[HSE] (010)-oriented orthorhombic Cu2SiSeS2 surface [Imm2, No. 44], top layer Cu, then S, from the bulk band edges: ionisation energy = 5.2 eV
[r²SCAN] (102)-oriented tetragonal ordered AgIn0.5Ga0.5S2 surface [I-4, No. 82], top layer S, then Ag2InGaS3, from the bulk band edges: ionisation energy = 6.0 eV